DFT results

vdW-DF-C09 run on V4AuSiC2 (P-6m2), (11-20) surface, 5.8 Å film (remark: doubtful: it includes the strain energy of another functional's geometry) finished: E_surf = 3.23 J m-2
r2SCAN+rVV10 run on ZrTaC2 (Pmmn, no. 59), (010) surface plane, 9.1 Å film (remark: doubtful: it includes the strain energy of another functional's geometry) finished: E_surf = 1.81 J m-2
PET-OMAD-S (machine-learned potential) run on Ag5Se2S (Imm2, no. 44), (100) surface plane, 8.8 Å film (remark: doubtful: the cells may differ in a second way, such as a distortion that only some of them made, so their differences needn't come from the stated change) finished: E_surf = 0.22 J m-2
DFT-r2SCAN run on PdSe (P42/mmc), (101) surface, 9.5 Å film finished: E_surf = 0.59 J m-2
DFT (LDA) run on Cr4Al (I4/m, no. 87), (110) surface plane, 18.1 Å film (remark: doubtful: it includes the strain energy of another functional's geometry) finished: E_surf = 3.75 J m-2
PBEsol+D3 run on In5P2As2Sb (Cm, no. 8), (010) surface plane, 4.3 Å film (remark: doubtful: it includes the strain energy of another functional's geometry) finished: E_surf = 0.62 J m-2
DFT-r2SCAN run on Hf2RhAu3 (P4mm, no. 99), (110) surface plane, 7.4 Å film finished: E_surf = 1.47 J m-2
HISS run on SrPd2Au4 (I4/mmm, no. 139), (100) surface plane, 10.4 Å film (remark: doubtful: it includes the strain energy of another functional's geometry) finished: E_surf = 0.94 J m-2
BLYP run on Sb4Se3Te3 (Immm, no. 71), (100) surface plane, 8.5 Å film (remark: doubtful: it includes the strain energy of another functional's geometry) finished: E_surf = -0.01 J m-2
N12 run on Rh3NiB2 (C2/m, no. 12), (100) surface plane, 16.4 Å film (remark: doubtful: it includes the strain energy of another functional's geometry) finished: E_surf = 2.44 J m-2
HISS run on LaPtGe3 (P2/m, no. 10), (100) surface plane, 4.2 Å film (remark: doubtful: it includes the strain energy of another functional's geometry) finished: E_surf = 1.09 J m-2
DFT-r2SCAN run on ScPdP (Pnma, no. 62), (001) surface plane, 3.7 Å film finished: E_surf = 1.61 J m-2